Calculated properties

[optB88-vdW//rev-vdW-DF2] SiHF₃(ads) → SiF₃(ads) + H(ads) on Si-terminated tetragonal MoSi₂(112) (remark: the same calculation in rev-vdW-DF2 missed its lab check): transition-state energy relative to the adsorbed reactant = 0.68 eV, apparent activation energy relative to the gas-phase reactant = 0.39 eV
[r²SCAN with HSE06 band edges] HfO₂ [Pca2₁], indium-for-hafnium substitution, Δμi = 0 for all elements, relative to the elemental phases (remark: not checked against measurements): defect formation enthalpy with the Fermi energy at midgap = 5.95 eV, thermodynamically stable charge state at EF = E_VBM + Eg/2 = -1 e
[ωB97M-V//PBE0-D3(BJ)] gaseous CrCp(CO)2(NO): ground-state multiplicity = 1
[DFT-r2SCAN] alpha-quartz SiO₂, boron-for-silicon substitution neighboring the copper interstitial, charge 0, C1 symmetry, local vibrational mode: the 4th highest of 4, in a phonon gap (remark: its lab check passed, but had no case like this; may lie within the host's longitudinal optical band): harmonic vibrational frequency shift on substituting ¹⁰B for the defect's ¹¹B = 26.2 1/cm
[HSE06 on r²SCAN geometries] amorphous InGaZnO4 of low density (5.53 g/cm³), In atom (neighbours O at 2.05, 2.09, 2.10, 2.16 and 2.20 Å; nearest metal Ga at 3.00 Å; 4.78 Å from the defect) at an O vacancy holding one H (charge 0; as H on metal; the missing O was bonded to 3 In and 1 Zn; nearest metals In at 1.8 Å, Zn at 2.2 Å, In at 2.5 Å, In at 2.7 Å and In at 2.8 Å) (remark: a learned potential made the glass; it may ionize in a larger cell; this form is never the stable one in HSE06): l = 0 component of the spin population in the atom's PAW augmentation sphere = 0.002 electrons, atomic p spin population (PAW sphere) = 0.000 electrons, nd↑ − nd↓ in the atom's PAW sphere = 0.000 electrons
[DFT-PBEsol] WSi₂, ledge along [11̄0] on the (110)-oriented surface, C11b structure, unreconstructed, one layer high, from the vicinal (2 2 -1) surface with terraces 15.6 Å wide, third lowest-energy edge termination in PBEsol at midway chemical potentials, whose least coordinated atom is W with 5 neighbours, with 1 fewer Si atom per period than the crystal and its terraces would have, for the Si atom with 9 neighbours within 3.13 Å: outward relaxation perpendicular to the vicinal surface relative to the bulk-terminated position = 0.12 Å, mean bond-length relaxation (d − d_bulk)/d_bulk = 0.6 %
[r²SCAN+rVV10] HfO₂ in the polar orthorhombic phase (space group Pca2_1, No. 29) with uncompensated V_O on 1.56% of O sites, stress-free Hf₃₂O₆₃ supercell, uniform polarization switching with interchange of the polar and nonpolar layers: mean displacement of the anion sublattice relative to the cation sublattice = 0.577 Å, path-averaged effective charge of an anion = -1.98 e
[ωB97M-V/SMD//B3LYP-D4] splitting of the silicon model compound Si(OH)₃-SiH₃ at the Si-Si bond by HF in water, extra explicit waters: 2, etchant: 1 M, mechanism: associative (remark: this method missed its lab check): G_rel of the reactant complex (RC) at 25 °C, with the infinitely separated reactants set to zero = 20.5 kJ/mol, ΔG(separated reactants → TS1) for Si-F formation with 2 H transfers at 25 °C = 56.2 kJ/mol, relative Gibbs energy of the intermediate adduct (25 °C, separated reactants taken as zero) = 50.9 kJ/mol, ΔG(TS2) vs. separated reactants (Si–Si cleavage, 2 H transfers, 25 °C) = 83.1 kJ/mol, ΔGPC relative to isolated reactants (T = 25 °C) = -120.7 kJ/mol
[DFT-PBEsol] wurtzite Al₀.₆₇Sc₀.₃₃N doped with 8.33% Ga on the cation sites, (0001) film, biaxial strain ε = +3%, one Al₂₈Sc₁₆Ga₄N₄₈ quasirandom cell, no domain walls (remark: not checked against measurements): piezoelectric constant e33 = 3.97 C m⁻², piezoelectric constant e31 = -0.76 C m⁻², piezoelectric constant e15 = -0.09 C m⁻², thin-film piezoelectric stress constant e31,f (clamped) = -4.97 C m⁻²
[DFT-PBEsol] interstitial carbon at the Σ = 9 (221)[11̄0] symmetrical tilt grain boundary in NiAl with the CsCl structure, area per solute atom of 0.74 nm² (remark: not checked against measurements; the cut leaves faces that lie above the crystal's plain ones): Δ(2γ_int) per solute atom in the Rice-Wang model, solute at its most stable site on either fracture surface (negative = embrittling) = -1.28 eV
[ωB97X-D3(BJ)] gaseous TiCl3(OtBu), name: (tert-butoxo)trichlorotitanium: q_Hirshfeld(Ti) = 0.47 e, partial charge per Cl atom (Hirshfeld) = -0.16 e, Hirshfeld charge on the tert-butoxide ligand = 0.02 e
[scalar-relativistic r²SCAN] free pair of neutral iridium and platinum atoms, lowest state found, E_int/Vnn, with Vnn the nuclear repulsion energy (remark: not checked against measurements; lacks spin-orbit coupling, which matters here): screening function at r = 1.8 Å = 3.97e-05, screening function at r = 2 Å = -5.52e-05, screening function at r = 2.2 Å = -9.54e-05